Calculated properties

dissociation of adsorbed HN(CH₃)₂ into adsorbed N(CH₃)₂ and H on Mo(321) by r²SCAN+rVV10//rev-vdW-DF2 (remark: the same calculation in rev-vdW-DF2 missed its lab check) → transition-state energy relative to the adsorbed reactant 0.63 eV, transition-state energy referenced to the vapor-phase reactant -0.94 eV